Calculated properties

amorphous InGaZnO_x (In/Ga/Zn molar ratio 1/1/4), Ga atom (bonded to 4 O at 1.83 to 1.90 Å), pristine, quenched model 6 by r²SCAN (remark: such values missed their lab check; a learned potential made the glass) -> ⁷¹Ga quadrupole coupling constant (C_Q) 11.2 MHz, quadrupolar asymmetry parameter ηQ 0.52
amorphous In-Ga-Zn oxide (In:Ga:Zn = 5:1:6), Ga atom (bonded to 3 O; to 4 O without the defect; 1.53 Å from the defect) at an O vacancy holding one H (charge -1; as H on metal; the missing O was bonded to 1 In, 1 Ga and 2 Zn; nearest metals Ga at 1.5 Å, Zn at 1.9 Å, In at 2.0 Å, Zn at 2.7 Å and Zn at 2.8 Å) by r²SCAN (remark: such values missed their lab check; a learned potential made the glass; it may ionize in a larger cell; metals trap two of the electrons, and in HSE06 such forms are almost never as stable as charge +1) -> ⁷¹Ga quadrupole coupling constant (C_Q) 15.2 MHz, quadrupolar asymmetry parameter ηQ 0.23
amorphous In-Ga-Zn oxide (In:Ga:Zn = 2:1:2), Ga atom (bonded to 4 O; 3.34 Å from the defect) at an O vacancy holding one H (charge -1; as H on metal; the missing O was bonded to 3 In and 1 Ga; nearest metals Ga at 1.8 Å, In at 2.2 Å, In at 2.4 Å, In at 2.5 Å and Ga at 3.4 Å) by LAK on r2SCAN geometries (remark: such values missed their lab check; a learned potential made the glass; it may ionize in a larger cell; metals trap two of the electrons, and in HSE06 such forms are almost never as stable as charge +1) -> ⁷¹Ga quadrupole coupling constant (C_Q) -18.4 MHz
amorphous InGaZnO_x (In/Ga/Zn molar ratio 3/2/1), Ga atom (bonded to 5 O at 1.88 to 2.00 Å), pristine, quenched model 8 by r²SCAN (remark: such values missed their lab check; a learned potential made the glass) -> ⁷¹Ga quadrupole coupling constant (C_Q) 8.0 MHz, quadrupolar asymmetry parameter ηQ 0.59
amorphous In-Ga-Zn oxide (In:Ga:Zn = 1:3:2), Ga atom (bonded to 5 O; 3.85 Å from the defect) at interstitial H (charge -1; as H on metal; nearest metals Zn at 1.8 Å, In at 2.0 Å, Zn at 2.6 Å, Ga at 2.8 Å and Ga at 2.9 Å) by LAK on r2SCAN geometries (remark: such values missed their lab check; a learned potential made the glass; usually not the lowest form at this charge) -> ⁷¹Ga quadrupole coupling constant (C_Q) 4.4 MHz
Ga-Zn-O in the amorphous phase (Ga:Zn at. ratio 5:1), Ga atom (bonded to 4 O; 2.85 Å from the defect) at interstitial H (charge -1; as H on metal; nearest metals Ga at 1.5 Å, Ga at 2.5 Å, Ga at 2.8 Å, Ga at 2.9 Å and Ga at 2.9 Å) by r²SCAN (remark: such values missed their lab check; a learned potential made the glass; usually not the lowest form at this charge; includes a lasting rearrangement of the glass) -> ⁷¹Ga quadrupole coupling constant (C_Q) -22.0 MHz, quadrupolar asymmetry parameter ηQ 0.89
Ga2O3 in the amorphous phase, Ga atom (bonded to 6 O; 3.82 Å from the defect) at an O vacancy holding one H (charge +1; as H on metal; the missing O was bonded to 3 Ga; nearest metals Ga at 1.7 Å, Ga at 1.9 Å, Ga at 2.8 Å, Ga at 2.9 Å and Ga at 3.2 Å) by r²SCAN (remark: such values missed their lab check; a learned potential made the glass) -> ⁷¹Ga quadrupole coupling constant (C_Q) 21.0 MHz, quadrupolar asymmetry parameter ηQ 0.36
Ga-Zn-O in the amorphous phase (Ga:Zn at. ratio 1:2), Ga atom (bonded to 4 O at 1.80 to 1.88 Å), pristine, quenched model 6 by HSE06 on r2SCAN geometries (remark: such values missed their lab check; a learned potential made the glass; the sign means little, as η is near 1) -> ⁷¹Ga quadrupole coupling constant (C_Q) -12.5 MHz
Ga-Zn-O in the amorphous phase (Ga:Zn at. ratio 1:1), Ga atom (with a share of the trapped electrons; neighbours O at 1.88, 1.90 and 1.91 Å; nearest metal Ga at 2.41 Å; 4.21 Å from the defect) at interstitial H (charge -1; as a hydroxyl; nearest metals Zn at 2.2 Å, Zn at 2.5 Å, Ga at 2.7 Å, Ga at 2.8 Å and Ga at 3.0 Å) by HSE06 on r2SCAN geometries (remark: such values missed their lab check; a learned potential made the glass; metals trap two of the electrons) -> ⁷¹Ga quadrupole coupling constant (C_Q) -24.3 MHz, quadrupolar asymmetry parameter ηQ 0.28
In-Ga-O in the amorphous phase (In:Ga at. ratio 1:5), Ga atom (bonded to 5 O; 3.55 Å from the defect) at an O vacancy holding one H (charge -1; as H on metal; the missing O was bonded to 3 Ga; nearest metals Ga at 1.4 Å, Ga at 1.9 Å, Ga at 2.0 Å, Ga at 3.2 Å and Ga at 3.5 Å) by r²SCAN (remark: such values missed their lab check; a learned potential made the glass; metals trap two of the electrons, and in HSE06 such forms are almost never as stable as charge +1) -> ⁷¹Ga quadrupole coupling constant (C_Q) -22.3 MHz, quadrupolar asymmetry parameter ηQ 0.75
In-Ga-O in the amorphous phase (In:Ga at. ratio 2:1), Ga atom (neighbours O at 1.80, 1.88 and 1.91 Å; H at 1.74 Å; nearest metal In at 3.21 Å; 1.74 Å from the defect) at an O vacancy holding two H (charge +2; as one H on metal and a hydroxyl; the missing O was bonded to 2 In and 1 Ga; nearest metals Ga at 1.9 Å, In at 2.2 Å, In at 2.2 Å, In at 3.4 Å and In at 3.7 Å) by r²SCAN (remark: such values missed their lab check; a learned potential made the glass) -> ⁷¹Ga quadrupole coupling constant (C_Q) -22.4 MHz, quadrupolar asymmetry parameter ηQ 0.71
amorphous InGaZnO_x (In/Ga/Zn molar ratio 10/1/1), Ga atom (bonded to 4 O; 3.06 Å from the defect) at two interstitial H from a split H2 (charge 0; as one H on metal and a hydroxyl; the metals nearest to either H are In at 1.9 Å, In at 2.0 Å, In at 2.5 Å, In at 2.6 Å and In at 2.7 Å) by HSE06 on r2SCAN geometries (remark: such values missed their lab check; a learned potential made the glass) -> ⁷¹Ga quadrupole coupling constant (C_Q) 14.2 MHz
In-Ga-O in the amorphous phase (In:Ga at. ratio 1:1), Ga atom (bonded to 5 O at 1.89 to 2.04 Å), pristine, quenched model 7 by HSE06 on r2SCAN geometries (remark: such values missed their lab check; a learned potential made the glass) -> ⁷¹Ga quadrupole coupling constant (C_Q) 11.8 MHz
amorphous InGaZnO_x (In/Ga/Zn molar ratio 4/1/1), Ga atom (bonded to 4 O at 1.82 to 1.87 Å) (the highest in coupling of 3 such), pristine, quenched model 5 by r²SCAN (remark: such values missed their lab check; a learned potential made the glass; the sign means little, as η is near 1) -> ⁷¹Ga quadrupole coupling constant (C_Q) 10.9 MHz, quadrupolar asymmetry parameter ηQ 0.99
amorphous InGaZnO_x (In/Ga/Zn molar ratio 2/3/1), Ga atom (bonded to 4 O at 1.83 to 1.88 Å) (the 3rd highest in coupling of 5 such), pristine, quenched model 3 by HSE06 on r2SCAN geometries (remark: such values missed their lab check; a learned potential made the glass) -> ⁷¹Ga quadrupole coupling constant (C_Q) 14.6 MHz
amorphous InGaZnO_x (In/Ga/Zn molar ratio 1/1/2), Ga atom (bonded to 4 O at 1.83 to 1.91 Å) (the higher in coupling of 2 such), pristine, quenched model 8 by HSE06 on r2SCAN geometries (remark: such values missed their lab check; a learned potential made the glass) -> ⁷¹Ga quadrupole coupling constant (C_Q) -8.0 MHz